Simulation summary

Rb<sub>2</sub>Pd<sub>3</sub>S<sub>4</sub>(0 1 0) (space group Fddd), 10.7 Å thick; HSE03; E<sub>vac</sub> − E<sub>F</sub> 4.28 eV
Zr5Ru4Cu (space group P4/mmm), (110) surface, 9.1 Å film; r2SCAN+SOC; E<sub>vac</sub> − E<sub>F</sub> 4.20 eV